B4 zinc oxide, silver on the zinc site paired with sodium on the zinc site, charge 0, spin 1, about Cs symmetry, nucleus: Na with 4 O at 2.17 to 2.24 Å, part of the defect, 3.2 Å from the atom with the most spin by HSE06 (remark: the isotropic part lacks core polarization) => ²³Na Fermi contact term -1.51 MHz, axial component (A∥ − A_iso)/2 of the sodium-23 hyperfine tensor 0.55 MHz